Simulation summary

Formula	Functional	d(Cl–H) of the new bond in the second product [Å]	Second-product Mayer bond order for the newly created Cl–H bond	Cl Hirshfeld charge (product 2) [e]
gas-phase abstraction SiH(N(CH3)2)3 + Cl → Si(N(CH3)2)3 + HCl	ωB97X-D3(BJ)	1.28	0.99	-0.13